{"compound": "HfRhPt₄", "space_group": "C2/m", "method": "DFT (r2SCAN)", "interband contribution to ε2 at 3 eV": 16, "interband contribution to ε2 at 5 eV": 10}
{"compound": "Li₃Tl₃HgBr₈", "space_group": "R-3m", "method": "r²SCAN+rVV10", "effective mass of holes in the a–b plane [m₀]": 2.2, "hole eff. mass (c direction) [m₀]": 0.33}